monoclinic Ga4Al3N3P4 [Cm], neutral missing nitrogen atom (next to 1 Al and 3 Ga), 42-atom supercell, elemental reference states; DFT-PBEsol; formation energy: 2.70 eV
tetragonal TiCoNi2Al4 [P4/mmm], neutral missing aluminum atom, 32-atom supercell, elemental reference states; r2SCAN+rVV10 (remark: doubtful: it includes the strain energy of another functional's geometry); formation energy: 2.30 eV
trigonal ordered Sn0.6Ge0.4Se2 [P-3m1], neutral missing selenium atom (site 1 of 5), 45-atom supercell, elemental reference states; r2SCAN+rVV10 (remark: doubtful: it relaxed to a cell whose proportions differ from the given one's by over 8%); formation energy: 1.99 eV
tetragonal Ba2Sr2Cu [P4/mmm], neutral native strontium interstitial, 30-atom supercell, elemental reference states; DFT-PBEsol (remark: doubtful: the cell, or its vacuum, may be too small for this result); formation energy: 0.35 eV
orthorhombic TiNb2WAl12 [Cmm2], neutral hydrogen at an interstitial site, 48-atom supercell, elemental reference states; DFT-r2SCAN; formation energy: 0.60 eV
HfTiRh6 [P4/mmm], neutral Ti-on-Hf antisite, 32-atom cell, from the pure elements; PET-MAD-S 1.6 (machine-learned potential); formation energy: 0.45 eV
monoclinic ordered AlP0.125As0.625Sb0.25 [Cm], neutral missing antimony atom (site 1 of 2), 48-atom supercell, elemental reference states; r2SCAN+D3(BJ) (remark: doubtful: it includes the strain energy of another functional's geometry); formation energy: 3.11 eV
orthorhombic RhCu2Al4 [Cmmm], neutral aluminum on the rhodium site, 42-atom supercell, elemental reference states; MACE-MPA-0 (machine-learned potential); formation energy: 3.16 eV
monoclinic La2YAg [C2/m], neutral missing silver atom, 32-atom supercell, elemental reference states; PET-OMAD-S (machine-learned potential); formation energy: 1.08 eV
trigonal Na2RuF6 [P-31m], neutral missing sodium atom, 27-atom supercell, elemental reference states; DFT-r2SCAN (remark: doubtful: the reference from which the result counts may be unsound); formation energy: 3.42 eV
tetragonal BaNiRuGe2 [I-4m2], neutral ruthenium on the nickel site, 25-atom supercell, elemental reference states; DFT-PBEsol; formation energy: 0.21 eV
tetragonal WPt6Zn [P4/mmm], neutral missing platinum atom (next to 8 Pt, 2 W and 2 Zn), 32-atom supercell, elemental reference states; DFT-PBEsol; formation energy: 1.77 eV
rhombohedral Ge2Bi2S2Te3 [R3m], neutral sulfur on the tellurium site (next to 6 Bi), 36-atom supercell, elemental reference states; DFT-HSE06 (remark: doubtful: it includes the strain energy of another functional's geometry); formation energy: -0.19 eV
tetragonal MgLaAgSi2 [I-4m2], neutral silicon on the magnesium site, 25-atom supercell, elemental reference states; DFT-r2SCAN; formation energy: 1.40 eV
trigonal ordered In0.75Ga0.25Te0.375Se0.625 [P3m1], neutral missing indium atom (site 4 of 6), 48-atom supercell, elemental reference states; SCAN+rVV10 (remark: doubtful: it includes the strain energy of another functional's geometry); formation energy: 2.20 eV
HfTa4Nb2C7 [C2/m], neutral N interstitial, 28-atom cell, from the pure elements; DFT-PBEsol; formation energy: 3.58 eV
trigonal BaSr2Ca4 [P3m1], neutral missing barium atom, 28-atom supercell, elemental reference states; SevenNet-l3i5 (machine-learned potential); formation energy: 0.33 eV
trigonal CaMg2AsSb [P3m1], neutral missing magnesium atom (4-fold site), 45-atom supercell, elemental reference states; PET-MAD-S 1.6 (machine-learned potential); formation energy: 2.54 eV
hexagonal Ni2Mo3O8 [P63mc], neutral missing oxygen atom (next to 3 Mo), 26-atom supercell, elemental reference states; SOGGA11 (remark: doubtful: it includes the strain energy of another functional's geometry); formation energy: 4.12 eV
Sn7Si5 [Pm], neutral Sn-on-Si antisite (site 4 of 5), 24-atom cell, Si-rich; DFT-r2SCAN; formation energy: -0.36 eV
monoclinic Hf10PtSb5 [C2], neutral missing antimony atom (next to 10 Hf), 32-atom supercell, elemental reference states; r2SCAN+SOC (remark: doubtful: it includes the strain energy of another functional's geometry); formation energy: 4.12 eV
rhombohedral Sc2N [R-3m], neutral missing nitrogen atom (site 1 of 2), supercell of 24 atoms, under nitrogen-rich conditions; BEEF-vdW (remark: doubtful: it includes the strain energy of another functional's geometry); formation energy: 4.36 eV
rhombohedral Sc3S2 [R-3m], neutral missing sulfur atom, supercell of 35 atoms, under scandium-rich conditions; DFT-HSE06 (remark: doubtful: it includes the strain energy of another functional's geometry); formation energy: 0.21 eV
monoclinic Pb3Sn2Se4Te [Cm], neutral lead on the tin site (next to 6 Se), 30-atom supercell, elemental reference states; LAK (remark: doubtful: it includes the strain energy of another functional's geometry); formation energy: -0.68 eV